compound, system, functional, remark, result
N_O near the a-SiO2/a-InGaZnO4 interface (model 2), 6.4 Å into the a-InGaZnO4 from interface 1, DFT-HSE06, one site in one model; a metastable level; the glass itself may hold the carrier; includes a wider rearrangement of the stack; an unsure charge correction; this method missed its lab check, "Et − Ev (+4/+3), a-InGaZnO4 2.36 eV"
O_i near the a-Al2O3/a-InGaZnO4 interface, "2.3 Å deep in the amorphous InGaZnO4 measured from interface #1, number of bonds: 2 to O for charge +2 e, 2 to Ga and 1 to Zn for charge -2 e", DFT-r2SCAN, one site in one model; the glass itself may hold the carrier; includes a wider rearrangement of the stack; the defect moves or rebonds away from this site; the same calculation in HSE06 missed its lab check, "Et − Ev (+2/0), a-InGaZnO4 0.03 eV"